Task: estimate the r2SCAN+rVV10 result for the ligand transfer F* + SiCl3(CH3) → Cl* + SiFCl2(CH3), which hands Cl to a top Zr atom (originally bonded to 6 F) on (1̄11) face of β-ZrF₄ (A = 1.80 nm² per surface cell).
Answer: length of the new Cl-Zr bond in the product 2.33 Å